First-principles data

Q: What does r2SCAN+U give for Ba₂CrO₆Zr (I4/mmm)?
A: The average atomic basin volume of barium from Bader analysis is 20.9 Å^3, the average atomic basin volume of chromium from Bader analysis is 6.9 Å^3, the average atomic basin volume of zirconium from Bader analysis is 9.9 Å^3 and the average atomic basin volume of oxygen from Bader analysis is 12.5 Å^3.

Q: What does r2SCAN+rVV10 give for C₁₀H₁₀CuN₄O₆ (P2₁/c)?
A: The density of states effective mass for electrons is 15 m_e, the effective density of states in the conduction band at 300 K is 1.4e+21 cm⁻³, the gap to the next-higher conduction band in the same spin channel is 0.00 eV, the energy separation to the opposite-spin conduction band minimum is 0.21 eV, the effective mass (holes) is 29 m_e and the hole density-of-states effective mass is 12 m_e.